DFT results

amorphous InGaZnO4, O atom (bonded to 1 In, 1 Ga and 1 Zn; 3.31 Å from the defect) at interstitial H (charge -1; as a hydroxyl; nearest metals Zn at 2.4 Å, In at 2.6 Å, In at 2.6 Å, Zn at 2.8 Å and In at 3.2 Å) by LAK on r2SCAN geometries (remark: such values missed their lab check; a learned potential made the glass; it may ionize in a larger cell; metals trap two of the electrons, and in HSE06 such forms are almost never as stable as charge +1; includes a lasting rearrangement of the glass) => ¹⁷O NMR quadrupolar coupling parameter C_Q -3.67 MHz